{"compound": "CsPbBr3", "space_group": "Cmcm", "system": "(100) surface, 6.7 Å film", "method": "r2SCAN", "surface energy per unit area [J m-2]": 0.23}
{"compound": "GaNa4I5(1 0 0) surface", "space_group": "C2/m", "system": "6.6 Å film", "method": "LDA", "surface energy per unit area [J m-2]": 0.42}
{"compound": "AgCu2", "space_group": "P-3m1", "system": "(11-20) surface, 6.7 Å film", "method": "HSE06", "remark": "doubtful: it includes the strain energy of another functional's geometry", "surface energy per unit area [J m-2]": 1.08}
{"compound": "δ-Ni2Al3(11-20) surface", "system": "4.0 Å film", "method": "LDA", "remark": "doubtful: it includes the strain energy of another functional's geometry", "surface energy per unit area [J m-2]": 1.95}
{"compound": "In3Pt2RhMg3(10-10) surface", "space_group": "P-62m", "system": "20.0 Å film", "method": "HSE12", "remark": "doubtful: it includes the strain energy of another functional's geometry", "surface energy per unit area [J m-2]": 1.17}
{"compound": "WTiP2(11-20) surface", "space_group": "P-3m1", "system": "11.2 Å film", "method": "r2SCAN+SOC", "remark": "doubtful: it includes the strain energy of another functional's geometry", "surface energy per unit area [J m-2]": 1.88}
{"compound": "IrAsTe(0 0 1) surface", "space_group": "P213", "system": "12.3 Å film", "method": "HISS", "remark": "doubtful: it includes the strain energy of another functional's geometry", "surface energy per unit area [J m-2]": 1.31}
{"compound": "Pt5Ir4(1 0 0) surface", "space_group": "I4/mmm", "system": "12.4 Å film", "method": "PBEsol", "surface energy per unit area [J m-2]": 2.53}
{"compound": "Ir2RhTe6(1 0 0) surface", "space_group": "C2/m", "system": "10.0 Å film", "method": "r2SCAN", "surface energy per unit area [J m-2]": 0.60}
{"compound": "MgHfSb", "space_group": "P4/nmm", "system": "(001) surface, 22.0 Å film", "method": "LDA", "remark": "doubtful: it includes the strain energy of another functional's geometry", "surface energy per unit area [J m-2]": 0.71}
{"compound": "AuScY2(0 1 0) surface", "space_group": "Imm2", "system": "12.7 Å film", "method": "r2SCAN", "surface energy per unit area [J m-2]": 1.04}
{"compound": "In3Ag2RhLa3(10-10) surface", "space_group": "P-62m", "system": "19.5 Å film", "method": "r2SCAN", "surface energy per unit area [J m-2]": 0.85}
{"compound": "Nb8Ge(1 1 0) surface", "space_group": "Fmmm", "system": "8.3 Å film", "method": "PBEsol", "surface energy per unit area [J m-2]": 2.40}
{"compound": "vacancy-ordered double perovskite Cs2TeBr6(1 1 1) surface", "system": "18.8 Å film", "method": "LDA", "remark": "doubtful: it includes the strain energy of another functional's geometry", "surface energy per unit area [J m-2]": 0.10}
{"compound": "Ca5LaN4", "space_group": "C2/m", "system": "(010) surface, 7.2 Å film", "method": "r2SCAN+SOC", "remark": "doubtful: it includes the strain energy of another functional's geometry", "surface energy per unit area [J m-2]": 0.92}
{"compound": "Ti4Nb4Zn", "space_group": "I4/mmm", "system": "(100) surface, 18.7 Å film", "method": "PBEsol", "surface energy per unit area [J m-2]": 2.29}
{"compound": "NpO2", "space_group": "Fm-3m", "system": "(110) surface, 9.4 Å film", "method": "PBEsol", "surface energy per unit area [J m-2]": 1.34}
{"compound": "NaCs3Te4(1 0 0) surface", "space_group": "Immm", "system": "8.6 Å film", "method": "WC", "remark": "doubtful: it includes the strain energy of another functional's geometry", "surface energy per unit area [J m-2]": 0.21}
{"compound": "Mo2Ta5(0001) surface", "space_group": "R-3m", "system": "6.5 Å film", "method": "TM", "remark": "doubtful: it includes the strain energy of another functional's geometry", "surface energy per unit area [J m-2]": 3.87}
{"compound": "BiSnAg(10-11) surface", "space_group": "R-3m", "system": "11.5 Å film", "method": "r2SCAN+SOC", "remark": "doubtful: it includes the strain energy of another functional's geometry", "surface energy per unit area [J m-2]": 0.43}
{"compound": "La2Cu2O5", "space_group": "Pbam", "system": "(100) surface, 10.8 Å film", "method": "HSE03", "remark": "doubtful: it includes the strain energy of another functional's geometry", "surface energy per unit area [J m-2]": 1.40}
{"compound": "Mo2Nb(1 1 0) surface", "space_group": "I4/mmm", "system": "6.7 Å film", "method": "r2SCAN", "surface energy per unit area [J m-2]": 2.97}
{"compound": "Sb4Te3(11-20) surface", "space_group": "R-3m", "system": "4.3 Å film", "method": "PBEsol", "surface energy per unit area [J m-2]": 0.34}
{"compound": "MnSc6As2(10-10) surface", "space_group": "P-62m", "system": "18.7 Å film", "method": "PET-OMat-S (machine-learned potential)", "surface energy per unit area [J m-2]": 0.91}
{"compound": "VCoS3(1 0 0) surface", "space_group": "P21/m", "system": "5.8 Å film", "method": "PBEsol", "surface energy per unit area [J m-2]": 0.93}
{"compound": "Ni2La3Ge2(1 0 0) surface", "space_group": "Immm", "system": "6.4 Å film", "method": "PBEsol", "surface energy per unit area [J m-2]": 1.19}
{"compound": "Pt2Ca5(0 0 1) surface", "space_group": "C2/c", "system": "11.2 Å film", "method": "r2SCAN+SOC", "remark": "doubtful: it includes the strain energy of another functional's geometry", "surface energy per unit area [J m-2]": 0.80}
{"compound": "PtK2(1 1 0) surface", "space_group": "Fm-3m", "system": "10.6 Å film", "method": "HSE06", "surface energy per unit area [J m-2]": 0.24}
{"compound": "InCu2LaO4(11-20) surface", "space_group": "P-3m1", "system": "9.0 Å film", "method": "r2SCAN+rVV10", "surface energy per unit area [J m-2]": 0.77}
{"compound": "CdMgSSe(1 1 0) surface", "space_group": "P4/mmm", "system": "16.3 Å film", "method": "PET-OMAD-S (machine-learned potential)", "surface energy per unit area [J m-2]": 0.25}
{"compound": "Pd4AuCu", "space_group": "P4/mmm", "system": "(101) surface, 10.7 Å film", "method": "PBEsol", "surface energy per unit area [J m-2]": 1.81}
{"compound": "CdAlAsSe", "space_group": "R3m", "system": "(11-20) surface, 8.2 Å film", "method": "LAK", "remark": "doubtful: it includes the strain energy of another functional's geometry", "surface energy per unit area [J m-2]": 0.54}